Calculated properties

- Be-Ti co-doped h-BN-like GaN (8.33% Be, 8.33% Ti of cation sites), constrained to be planar, zero external stress, random alloy modelled by one Ga40Be4Ti4N48 SQS: r²SCAN+rVV10 average AIM (Bader) charge of Ga 1.70 e, average AIM (Bader) charge of Be 1.74 e, average AIM (Bader) charge of Ti 2.06 e, average AIM (Bader) charge of N -1.73 e